Simulation summary

We ran rigid-ion Morse (force field) on BaCaTi2O6 in P4mm (remark: doubtful; without LO-TO splitting) and found that its ω_max(Γ) is 756 1/cm.

We ran rev-vdW-DF2 on Lu2AgTl in Fm-3m (at 6 GPa) (remark: doubtful: the pseudopotential, basis or grid may have caused an error; without LO-TO splitting) and found that its ω_max(Γ) is 110 1/cm.

We ran PET-OMat-S (machine-learned potential) on cubic SnNiCuIn in F-43m (remark: without LO-TO splitting) and found that its ω_max(Γ) is 147 1/cm.

When rutile tin(IV) oxide in P42/mnm (biaxially strained by +3% in the (001) plane) is calculated with LAK (remark: without LO-TO splitting), the ω_max(Γ) is 706 1/cm. Measurements on unstrained SnO2 (rutile, P42/mnm) find a highest zone-centre phonon of 776 cm⁻¹ (single crystal, B2g, Raman).

When a sheet of CaPb3I8 is calculated with PBE (remark: without LO-TO splitting), the ω_max(Γ) is 164 1/cm.

We ran rigid-ion Morse (force field) on Sr2MgSn2O7 in P-421m (remark: without LO-TO splitting) and found that its ω_max(Γ) is 817 1/cm.

We ran PET-OMat-S (machine-learned potential) on HfRu2NiSi4 in Pm (remark: without LO-TO splitting) and found that its ω_max(Γ) is 444 1/cm.

We ran LDA on hexagonal RuMo in P-6m2 (+1.6% (0001) biaxial strain, out-of-plane dimension fixed) (remark: without LO-TO splitting) and found that its ω_max(Γ) is 156 1/cm.